compound & symmetry & functional & V/N [Å³/atom] \\
\hline
TlAgBi2SnSe5 & R3m & r2SCAN+rVV10 & 27.0 \\